Simulation summary

Task: estimate the SCAN result for Ca<sub>2</sub>MgNP in P4/mmm, tetragonal.
Answer: formation energy -1.1 eV/atom

Q: What does BEEF-vdW give for BiSAt in P2<sub>1</sub>/m, monoclinic (remark: doubtful)?
A: The hole mass (harmonic mean over directions) is 1.086 m_e.